bilayer of H-WSTe (Te-W-S from the bottom) on H-WSTe (S-W-Te from the bottom) sliding from AbA BcB to AbA CaC stacking, sites lettered from the bottom, anions in capitals by r²SCAN+rVV10 (remark: not checked against measurements) => sliding barrier per area 1.268 meV/Å², peak interlayer shear stress 330 MPa, 2D elastic constant C11 of one layer 125.8 N/m, 2D elastic constant C12 of one layer 21.8 N/m